Simulation summary

## Au3 Ca1 Pd2 (space group P6/mmm, hexagonal)
DFT-r2SCAN results
r²SCAN relative adsorption energy ΔΔE_ads(OH − OOH): -3.225 eV